Q: What does GGA-PBE give for TiHfO₄ [No. 119] (under biaxial strain of -1% in the (100) plane)?
A: The computed smallest direct gap is 2.499 eV.